Calculated properties

Within r2SCAN, BOBr (space group P63/m) is found to have a heat of formation of -1.65 eV per atom. Within r²SCAN+U, KCoVO4·H2O (space group Pmn21) is found to have a largest local moment of 2.58 Bohr magnetons, a J_s of 0.00 T and a magnetic energy difference ΔE = E_other − E_FM (lowest-energy other order) of -5 meV per magnetic atom.